Calculated properties

Crystal, Case, Method, Result
non-polar orthorhombic (Pbcn) HfO2 with uncompensated vacancies on 1.56% of the O sites, "lattice-matched to the (001) plane of the polar phase at -2% biaxial strain, in its own lowest-energy orientation, Hf32O63 supercell", r2SCAN+rVV10, mean Bader net atomic charge on hafnium 2.70 e; mean Bader net atomic charge on oxygen -1.37 e
antipolar orthorhombic (Pbca) HfO2, "clamped to the polar phase's (101) plane at -3% biaxial strain, in its own lowest orientation", r2SCAN+rVV10, mean Bader net atomic charge on hafnium 2.72 e; mean Bader net atomic charge on oxygen -1.36 e
antipolar orthorhombic (Pbca) Hf0.5Zr0.5O2 with uncompensated vacancies on 1.56% of the O sites, "clamped to the polar phase's (001) plane at -2% biaxial strain, in its own lowest orientation, one quasi-random Hf16Zr16O63 cell", r2SCAN+rVV10, mean Bader net atomic charge on hafnium 2.73 e; mean Bader net atomic charge on zirconium 2.61 e; mean Bader net atomic charge on oxygen -1.36 e
polar orthorhombic (Pca21) Hf0.5Zr0.5O2, "clamped to the polar phase's (001) plane at 0% biaxial strain, in its own lowest orientation, one quasi-random Hf16Zr16O64 cell", r2SCAN+rVV10, mean Bader net atomic charge on hafnium 2.73 e; mean Bader net atomic charge on zirconium 2.69 e; mean Bader net atomic charge on oxygen -1.36 e
tetragonal P42/nmc phase of HfO2 with 3.12% of the O sublattice left vacant without charge compensation, "lattice-matched to the (111) plane of the polar phase at 0% biaxial strain, in its own lowest-energy orientation, Hf32O62 supercell", r2SCAN+rVV10, mean Bader net atomic charge on hafnium 2.66 e; mean Bader net atomic charge on oxygen -1.37 e